Simulation summary

According to r²SCAN+U, GeVO4 in I-4 has an energy above the hull (EAH) of 154 meV/atom and a density of 2.91 g/cm³.
According to r2SCAN, bismuth protactinium molybdenum oxide (Bi2PaMoO8) in No. 65 has an energy above the hull (EAH) of 141 meV/atom, a cohesive energy (E_coh) of 5.47 eV atom⁻¹, a density of 7.97 g/cm³ and a formation enthalpy with spin-orbit coupling of -2.125 eV atom⁻¹.
According to r2SCAN, sodium cerium magnesium sulfide (Na2CeMgS4) in No. 10 has an energy above the hull (EAH) of 25 meV/atom, a cohesive energy (E_coh) of 4.20 eV atom⁻¹ and a density of 3.22 g/cm³.
According to r²SCAN+rVV10, yttrium indium plutonium telluride (Y2In3PuTe6) in No. 12 has an energy above the hull (EAH) of 32 meV/atom, a cohesive energy (E_coh) of 4.03 eV atom⁻¹, a density of 6.30 g/cm³ and a formation enthalpy with spin-orbit coupling of -1.063 eV atom⁻¹.